First-principles data

Q: What does r2SCAN give for YMn3O6 (space group Pmc21)?
A: The ρ_calc is 5.62 g cm⁻³, the atomization energy per atom is 5.60 eV/atom and the electronic density of states at the Fermi level N(E_F) is 0.17 per eV per atom.

Task: estimate the r2SCAN result for ordered Mg0.5Cd0.5S (space group #216).
Answer: enthalpy of formation -1.22 eV/atom